## a-Si0.7Al0.3O1.023N0.551
r²SCAN with HSE06's shift results
remark: a learned potential made the glass
theoretical Eg (Tauc): 5.52 eV
refractive index at 633 nm: 1.737

## a-(HfO2)0.644(Al2O3)0.13(MgO)0.226
r²SCAN with HSE06's shift results
remark: a learned potential made the glass
theoretical Eg (Tauc): 5.67 eV
refractive index at 633 nm: 1.934

## a-Si0.66Al0.24Ca0.1O0.985N0.53
r²SCAN with HSE06's shift results
remark: a learned potential made the glass
theoretical Eg (Tauc): 5.35 eV
refractive index at 633 nm: 1.720

## a-Ge20Sb5Te29Se46
r²SCAN with HSE06's shift results
remark: a learned potential made the glass; this method failed a lab check: Tauc gap, between like materials
theoretical Eg (Tauc): 1.14 eV

## a-(SiO2)0.667(K2O)0.173(Na2O)0.16
r²SCAN with HSE06's shift results
remark: a learned potential made the glass
theoretical Eg (Tauc): 5.23 eV
refractive index at 633 nm: 1.495

## a-Ge10P15Te40Se35
r²SCAN+rVV10 results
remark: a learned potential made the glass
density (d): 4.740 g/cc
elastic modulus: 17.3 GPa
mean coordination number ⟨r⟩: 2.43
average bond distance: 2.509 Å
formation energy: 0.0209 eV atom⁻¹

## a-(B2O3)0.57(Li2O)0.35(Al2O3)0.08
r²SCAN results
remark: a learned potential made the glass
static dielectric constant: 5.68

## a-(SiO2)0.701(Y2O3)0.162(B2O3)0.084(Al2O3)0.052
r²SCAN+rVV10 results
remark: a learned potential made the glass
density (d): 3.110 g/cc
elastic modulus: 69.7 GPa
mean cation coordination number: 4.45
average bond distance: 1.853 Å
formation energy: -3.14 eV atom⁻¹

## a-(HfO2)0.753(Lu2O3)0.176(TiO2)0.071
r²SCAN+rVV10 results
remark: a learned potential made the glass
density (d): 9.104 g/cc
elastic modulus: 139 GPa
mean cation coordination number: 6.29
average bond distance: 2.136 Å
formation energy: -3.72 eV atom⁻¹

## amorphous Ge50S45Se5
r²SCAN with HSE06's shift results
remark: a learned potential made the glass; this method failed a lab check: Tauc gap, between like materials
theoretical Eg (Tauc): 0.748 eV

## amorphous W45Al28Nb27 alloy
r²SCAN results
remark: a learned potential made the glass
density (d): 11.50 g/cc
mean coordination number ⟨r⟩: 12.4
average bond distance: 2.877 Å
formation energy: 0.117 eV atom⁻¹

## amorphous Ge34Se41.6Te24.4
HSE results
remark: a learned potential made the glass
theoretical bandgap energy with band tails omitted: 1.69 eV

## amorphous Si oxynitride with 27% N
r²SCAN with HSE06's shift results
remark: a learned potential made the glass
theoretical Eg (Tauc): 5.68 eV
refractive index at 633 nm: 1.626

## a-Ga25Si25S50 (at.%)
r²SCAN with HSE06's shift results
remark: a learned potential made the glass; this method failed a lab check: Tauc gap, between like materials
theoretical Eg (Tauc): 1.66 eV

## amorphous Ge25Te75
a learned potential results
mass per unit volume: 5.330 g/cc
number of atoms per unit volume: 28.19 atoms/nm³
average coordination: 2.666

## amorphous Ge21Se50Te29
r²SCAN+rVV10 results
remark: a learned potential made the glass
density (d): 4.647 g/cc
elastic modulus: 15.1 GPa
mean coordination number ⟨r⟩: 2.44
average bond distance: 2.482 Å
formation energy: -0.0861 eV atom⁻¹

## a-Ge20P10Te18Se52
r²SCAN+rVV10 results
remark: a learned potential made the glass
density (d): 4.363 g/cc
elastic modulus: 17.0 GPa
mean coordination number ⟨r⟩: 2.51
average bond distance: 2.424 Å
formation energy: -0.0815 eV atom⁻¹

## amorphous Co90Hf10 alloy (at.%)
r²SCAN results
remark: a learned potential made the glass
density (d): 9.916 g/cc
mean coordination number ⟨r⟩: 12.5
average bond distance: 2.564 Å
formation energy: 0.0129 eV atom⁻¹

## a-Ge5Te47S48
r²SCAN with HSE06's shift results
remark: a learned potential made the glass
refractive index at 1550 nm: 3.714

## a-(La2O3)0.418(HfO2)0.44(ZrO2)0.071(TeO2)0.071
r²SCAN with HSE06's shift results
remark: a learned potential made the glass
theoretical Eg (Tauc): 4.89 eV
refractive index at 633 nm: 2.078

## a-Ga10As40Te17.5Se32.5
a learned potential results
mass per unit volume: 4.751 g/cc
number of atoms per unit volume: 33.68 atoms/nm³
average coordination: 2.689

## a-(Ta2O5)0.417(Bi2O3)0.25(PbO)0.333
r²SCAN+rVV10 results
remark: a learned potential made the glass
density (d): 8.078 g/cc
elastic modulus: 54.2 GPa
mean cation coordination number: 5.55
average bond distance: 2.173 Å
formation energy: -2.37 eV atom⁻¹

## a-Ge29Se71
r²SCAN+rVV10 results
remark: a learned potential made the glass
density (d): 4.091 g/cc
elastic modulus: 13.7 GPa
mean coordination number ⟨r⟩: 2.58
average bond distance: 2.377 Å
formation energy: -0.179 eV atom⁻¹

## a-Si18S82
a learned potential results
mass per unit volume: 1.749 g/cc
number of atoms per unit volume: 33.60 atoms/nm³
average coordination: 2.365

## amorphous Pb50Nb30Bi20 oxide
r²SCAN+rVV10 results
remark: a learned potential made the glass
density (d): 7.202 g/cc
elastic modulus: 36.2 GPa
mean cation coordination number: 5.15
average bond distance: 2.248 Å
formation energy: -1.95 eV atom⁻¹

## amorphous As33Se37Te30
r²SCAN+rVV10 results
remark: a learned potential made the glass
density (d): 4.937 g/cc
elastic modulus: 16.9 GPa
mean coordination number ⟨r⟩: 2.38
average bond distance: 2.542 Å
formation energy: 0.0343 eV atom⁻¹

## a-Si0.76Zr0.16B0.08O0.603N0.905
r²SCAN results
remark: a learned potential made the glass
static dielectric constant: 8.97

## amorphous Si21Ge12Te38Se29
r²SCAN with HSE06's shift results
remark: a learned potential made the glass
refractive index at 1550 nm: 2.825

## a-Hf0.65Al0.35O0.73N0.73
r²SCAN results
remark: a learned potential made the glass
static dielectric constant: 19.2

## a-(TiO2)0.417(SiO2)0.393(Nb2O5)0.19
r²SCAN with HSE06's shift results
remark: a learned potential made the glass
theoretical Eg (Tauc): 4.42 eV
refractive index at 633 nm: 1.938

## a-(Bi2O3)0.613(Ta2O5)0.126(TiO2)0.198(Nb2O5)0.063
r²SCAN+rVV10 results
remark: a learned potential made the glass
density (d): 8.005 g/cc
elastic modulus: 64.3 GPa
mean cation coordination number: 5.51
average bond distance: 2.198 Å
formation energy: -2.03 eV atom⁻¹

## a-(SiO2)0.81(B2O3)0.131(P2O5)0.06
r²SCAN results
remark: a learned potential made the glass
static dielectric constant: 3.72